Calculated properties

(100)-oriented Au3Cu7 surface (C2/m, #12), 13.3 Å thick film
functional: PET-OMat-S (machine-learned potential)
surface energy: 1.31 J/m2

Nb12Pd3In (Pmmm, #47), V(Pd)^{0} defect (site 2 of 2), 32-atom supercell
functional: r2SCAN
density of states within about 0.4 eV of the Fermi level: 1.044 states/eV per atom

(110)-oriented Rb2NbF2Br4 surface (C2/m, #12), 5.9 Å thick film
functional: WC
surface energy: 0.09 J/m2

AcHBrI (R3m, #160), Cl(Br) defect, on 1 of 7 sublattice sites
functional: MS-B86bl
theoretical widest gap near the Fermi level: 4.189 eV
theoretical gap between filled and empty levels: 4.189 eV

(11-20)-oriented IrCo surface (P-6m2, #187), 6.6 Å thick film
functional: PBEsol+DMFT
largest lasting moment of a d shell in the paramagnet: 1.579 μB
largest instantaneous moment of a d shell: 1.905 μB
mass enhancement of the quasiparticles: 3.162

CoCu2Al3 (P3m1, #156)
functional: PBEsol
volume: 13.0 Å³/atom

NbRh (P4/mmm, #123), Ta(Nb) defect, on 1 of 16 sublattice sites
functional: r2SCAN
density of states within about 0.4 eV of the Fermi level: 0.826 states/eV per atom

nickel, Sb(Ni) defect, on 1 of 27 sublattice sites
functional: HSE06
remark: doubtful: the cells may be in different spin or electronic states, so their differences needn't come from the stated change
substitution energy: -2.89 eV

Ba2Ag4Ga3Al (C222, #21), V(Ag)^{0} defect (site 1 of 3), supercell size: 30 atoms, reference: pure elements
functional: r²SCAN+SOC
remark: doubtful: it includes the strain energy of another functional's geometry
formation energy: 0.78 eV

SnMoS3Se (C2/m, #12)
functional: HISS
density of states within about 0.4 eV of the Fermi level: 0.258 states/eV per atom

(11-20)-oriented MgCdSSe surface (P3m1, #156), 10.4 Å thick film
functional: PBEsol
electron affinity: 4.00 eV

Cu4Zn2Sn2SeS3Te4 (Cm)
functional: r2SCAN
lattice constant a: 11.60 Å
lattice constant b: 8.284 Å
lattice constant c: 8.145 Å
density: 5.549 g/cm³
mean distance to the nearest neighbour: 2.416 Å
β of the conventional cell: 90.03 °

Ba4TeSeH4 (Cmmm, #65)
functional: LDA
remark: doubtful: it includes the strain energy of another functional's geometry
energy of mixing from Ba2TeH2 and Ba2SeH2 in the I4/mmm structure: 11.55 meV/atom

(11-20)-oriented copper chromium disulfide surface (R3m, #160), 6.9 Å thick film
functional: SCAN
remark: doubtful: it includes the strain energy of another functional's geometry
surface energy: 0.81 J/m2

SbAsTe3 (Pnma, #62), Pb(As) defect, on 1 of 8 sublattice sites
functional: LDA
theoretical widest gap near the Fermi level: 0.227 eV
theoretical gap between filled and empty levels: 0.000 eV

In3Al3PAs5 (R3, #146), Al(i)^{0} defect, 24-atom supercell
functional: r²SCAN+D3(BJ)
theoretical widest gap near the Fermi level: 0.558 eV
theoretical gap between filled and empty levels: 0.000 eV